With DFT-r2SCAN, we obtain for Pb2Ge5Si5 (P3m1) (+1.6% biaxial strain parallel to (0001), zero out-of-plane strain) a density of states within about 0.4 eV of the Fermi level of 0.075 states/eV per atom, an energy relative to the unstrained cell of 5.994 meV/atom and a mean in-plane stress, positive in tension of 2.441 GPa.
With DFT-PBE, we obtain for HfTaMoC3 (C2/c) a density of states within about 0.4 eV of the Fermi level of 0.397 states/eV per atom and an energy relative to the Imm2 order of 0.585 meV/atom.
With DFT-r2SCAN, we obtain for ZrW5N6 (P-31m) (+0.5% [1-100] uniaxial strain) a density of states within about 0.4 eV of the Fermi level of 0.421 states/eV per atom.
With rSCAN, we obtain for Hf3Zr3Al6C10 (P3m1) (at 10 GPa) a density of states within about 0.4 eV of the Fermi level of 0.079 states/eV per atom.